First-principles data

orthorhombic Mo3Al5 [Cmmm, orthorhombic] by PBEsol -> lowest optical-branch frequency at the BZ center (negative for an imaginary mode) 114.3 cm^-1, electron-phonon mass enhancement parameter λ 0.566, electronic mean free path ℓ at 300 K 3.144 nm
Ti4C2PS [P-6m2] by SOGGA11 -> mean density of states in a window of roughly ±0.2 eV centred on E_F 0.464 states/eV per atom
alpha-rhombohedral elemental boron, (0001) biaxial strain, ε = -1.2% by PBEsol -> theoretical minimum direct band gap 1.448 eV; vs experiment: B (amorphous): smallest direct gap 2.08 eV (298 K, onset of direct absorption, tentative assignment, 0.37 um film, optical absorption)
tetragonal TaTiWMo [P4mm, tetragonal] by PBEsol -> mean density of states in a window of roughly ±0.2 eV centred on E_F 1.210 states/eV per atom, mean carrier speed at the Fermi energy 4.666 10⁵ m/s, G_H 47.34 GPa, E_Hill 132.5 GPa, C11 311.2 GPa, C12 174.7 GPa
monoclinic RbO2Cl [C2/c, monoclinic] by PBEsol (remark: without LO-TO splitting) -> maximum zone-center phonon frequency (no LO-TO splitting) 854 cm^-1
rhombohedral Al5N2P2Sb [R3m, rhombohedral] by r2SCAN -> lowest optical-branch frequency at the BZ center (negative for an imaginary mode) 51.82 cm^-1
trigonal InSiTe3 [P-31m, trigonal], (0001) biaxial strain, ε = +2.4% by r2SCAN+D3(BJ) -> lowest optical-branch frequency at the BZ center (negative for an imaginary mode) 36.22 cm^-1
alpha-ditantalum carbide by HSE06 -> mean density of states in a window of roughly ±0.4 eV centred on E_F 0.207 states/eV per atom
tetragonal Sr2Ca2Ru4SiGe3 [I4mm, tetragonal], +2.4% (001) biaxial strain, out-of-plane dimension fixed by r2SCAN -> lowest optical-branch frequency at the BZ center (negative for an imaginary mode) 96.16 cm^-1
CdAc2O4 [I4/mmm], on the lattice of MgAc2O4 by MACE-MPA-0 (machine-learned potential) -> lowest optical-branch frequency at the BZ center (negative for an imaginary mode) -103.1 cm^-1
orthorhombic NbWAu8 [Cmmm, orthorhombic] by r2SCAN -> V/N 17.2 A^3/atom
orthorhombic ordered Hf0.25Ti0.75C [Cmmm, orthorhombic], same cell size and shape as NbTi3C4 by HISS -> mean density of states in a window of roughly ±0.2 eV centred on E_F 0.083 states/eV per atom
Ba2MgZnAl [Cm] by r2SCAN -> V/N 32.4 A^3/atom
monoclinic PbN3Cl [P2_1/m, monoclinic] by PBEsol -> V/N 16.7 A^3/atom
orthorhombic Na2MgZnSbAs [Pmm2, orthorhombic] by r2SCAN (remark: doubtful: the cell and its end members may not have kept one structure) -> ΔH_mix relative to Na2MgZnAs2 (P-4m2) and Na2MgZnSb2 (P-4m2) 13.32 meV atom⁻¹
ScZrAg4Ga2 [P-6m2] by r2SCAN+SOC -> mean density of states in a window of roughly ±0.2 eV centred on E_F 0.294 states/eV per atom
trigonal Cu2Ga2S3Te [P3m1, trigonal] by LAK -> theoretical energy band gap 0.00 eV
rhombohedral KLi2P [R3m, rhombohedral] by LDA -> E_form -0.59 eV atom⁻¹
Rh3Ni [P-6m2] by r2SCAN (remark: not the ground state; doubtful) -> D_calc 11.68 g/cm³, mean nearest-neighbour (NN) spacing 2.576 Å, unit-cell parameter a 2.680 Å, lattice parameter c 8.397 Å, avg. NN distance at the Rh site (12 neighbors) 2.655 Å
SnSiO4 [I-4] by r2SCAN -> V/N 17.9 A^3/atom
tetragonal ordered CuGa0.5In1.5 [P-4m2, tetragonal] by PBEsol -> V/N 19.4 A^3/atom
orthorhombic Ga3P2As [Pmn2_1, orthorhombic] by r2SCAN -> unit-cell parameter a 3.905 Å, unit cell dimension b 11.73 Å, lattice parameter c 5.514 Å, D_calc 4.551 g/cm³, mean nearest-neighbour (NN) spacing 2.372 Å
orthorhombic SrIrZn [Imma, orthorhombic] by PET-OMat-S (machine-learned potential) -> G_H 30.87 GPa, E_Hill 82.62 GPa, ν_VRH 0.338, polycrystalline longitudinal sound velocity 3.640 km/s, v_t (polycrystal) 1.800 km/s, Debye temperature from elastic constants 221.4 K
orthorhombic Al3GaP2As2 [Amm2, orthorhombic], -1.6% uniaxial deformation along [100] by PBEsol -> elastic strain energy 2.074 meV atom⁻¹, applied uniaxial stress (σ > 0 for tension) -1.940 GPa